Computed values

a search for hops corrected in HSE06 (with a learned potential, which alone relaxed some or all structures) run on Lu3ScO6 (R-3), ion: Cu, by: interstitial, directions: 1 finished: migration barrier for interstitial Cu along the easiest path, by HSE06 = 1.21 eV
a search for hops corrected in HSE06 (with a learned potential, which alone relaxed some or all structures) run on ScBO3 (Cmcm) finished: migration barrier for interstitial Cu along the easiest path, by HSE06 = 1.63 eV